DFT results

Q: What does PBE+D3(BJ) give for WVS3Se in P3m1, No. 156?
A: The density of states within about 0.4 eV of the Fermi level is 0.275 states/eV per atom, the spin polarisation near the Fermi level is -15.45 % and the largest spin moment on one atom is 0.652 μB.

Task: estimate the DFT-PBE result for a neutral Hg-on-I antisite in Hg2AsI in R3m (28-atom cell).
Answer: density of states within about 0.4 eV of the Fermi level 0.212 states/eV per atom

Q: What does DFT-r2SCAN give for Pt substituting for Ni in MoNiP in P-62m (1 in 9)?
A: The density of states within about 0.4 eV of the Fermi level is 0.602 states/eV per atom.

Q: What does rVV10 give for Zr3PtS4Te4 in Pm, No. 6?
A: The density of states within about 0.4 eV of the Fermi level is 0.246 states/eV per atom.